Ta2Mn [I4/mmm] was studied in HSE06, where its N(E) within ~0.2 eV of EF equals 0.255 states/eV per atom, its ⟨vF⟩ equals 8.002 10⁵ m/s, its G_Hill equals 134.5 GPa, its isotropic Young's modulus in the Voigt–Reuss–Hill (VRH) scheme equals 339.0 GPa, its elastic tensor component C11 equals 452.8 GPa and its elastic tensor component C12 equals 108.8 GPa.

Within HSE06, Rb2NaBeF6 [Fm-3m] (remark: doubtful: the average over energy may be far from the value at the Fermi level itself, and can even change the other way) is found to have a N(E) within ~0.2 eV of EF of 1.224 states/eV per atom.

V2Ru3Cu [P4/mmm] was studied in HSE06, where its formation energy from the elements equals -0.3 eV/atom.

Rh2Cu3 [I4/mmm] was studied in r²SCAN+rVV10, where its N(E) within ~0.2 eV of EF equals 0.858 states/eV per atom, its spin polarization around the Fermi energy equals -45.56 % and its maximum local spin moment equals 0.764 μ_B.

ZrNi2In3 [P6/mmm] was studied in PET-OMat-S (machine-learned potential), where its formation energy from the elements equals 0.0 eV/atom.

Within HSE06+BSE, KBO2 [I-42d] is found to have a 589 nm refractive index with excitonic contributions included of 1.758. When KBO2 (R-3c) is measured, the refractive index is 1.45 (at 589 nm, least principal value).

TaW2Mo5 [I4/mmm] was studied in r2SCAN, where its lowest optical phonon frequency at Γ (imaginary shown as negative) equals 122.8 cm^-1.

Within HSE06, TiIrCu4 [F-43m] is found to have a volume per atom of 13 Å³ per atom.

B3P2Sb [Imm2] ([100] axis strained by +3.6%, remaining dimensions unchanged) was studied in HLE16, where its calculated direct band gap equals 1.406 eV.

Within HISS, MgYZn2 [Fm-3m] is found to have a volume per atom of 20 Å³ per atom.

Within HSEsol, TiNb2Al [P4_2/mmc] is found to have a volume per atom of 17 Å³ per atom.

PbZn2Te3 [Imm2] was studied in HSE06, where its lowest optical phonon frequency at Γ (imaginary shown as negative) equals 28.18 cm^-1.

Ba3AlO4F [I4/mcm] was studied in HSE06, where its volume per atom equals 17 Å³ per atom.

Ge2BiGaTe5 [Cm] was studied in r²SCAN0, where its volume per atom equals 32 Å³ per atom.

Within SevenNet-l3i5 (machine-learned potential), BaLi2SiTe3Se [Cm] is found to have a bulk modulus of 27 GPa.

V4CrMn [P4/mmm] was studied in HSEsol (remark: without LO-TO splitting), where its highest-frequency Γ mode without LO–TO splitting equals 366 cm^-1.

Within PBEsol, BSi2As [I-42d] (remark: without LO-TO splitting) is found to have a highest-frequency Γ mode without LO–TO splitting of 746 cm^-1.

Within PET-OMAD-S (machine-learned potential), ZrPd2Mg [P63/mmc] is found to have a bulk modulus of 125 GPa.

MgInBi [F-43m] was studied in HSE06, where its formation energy from the elements equals -0.1 eV/atom.

double perovskite LiBa2ReO6 [Fm-3m] was studied in HSE06, where its calculated direct band gap equals 3.194 eV.

Within PBEsol, BaSrAg2Ga2 [P-3m1] is found to have a formation energy from the elements of -0.3 eV/atom.

Within HISS, NbMo5 [Cmmm] is found to have a calculated energy band gap of 0.0 eV.

Ca4Pt [Pm-3m] was studied in LDA, where its volume per atom equals 33 Å³ per atom.

CsNa2BiBr6 [R3] (-1.2% biaxial strain parallel to (0001)) was studied in r2SCAN, where its calculated direct band gap equals 3.982 eV.